DFT results

Task: estimate the HSE06 hybrid DFT result for a Sr monovacancy in rhombohedral SrLi₄P₂ (R-3m).
Answer: transition level above valence band (+2/0) 0.27 eV

Task: estimate the HSE06 hybrid DFT result for a Zr-on-Cu antisite in orthorhombic ZrCuKSe₃ (Cmcm) (remark: further charges may be stable).
Answer: transition level above valence band (+3/+1) 0.85 eV and transition level below conduction band (+3/+1) 0.17 eV